Calculated properties

ωB97X-D3(BJ) predicts that gaseous C2F5CH=CH2⁺ (doublet, cation of: 3,3,4,4,4-pentafluoro-1-butene) has a Hirshfeld spin population on the CH2 group of 0.47, a Hirshfeld spin population on the CH group of 0.41, a Hirshfeld spin population on each C atom that bears no H of 0.04, a lowest Hirshfeld spin population on one F atom of 0.00 and a highest Hirshfeld spin population on one F atom of 0.02.

ωB97X-D3(BJ) predicts that gaseous HNEtMe⁺ (doublet, cation of: ethylmethylamine) has a Hirshfeld spin population on the CH2 group of 0.16 and a Hirshfeld spin population on the NH group of 0.70.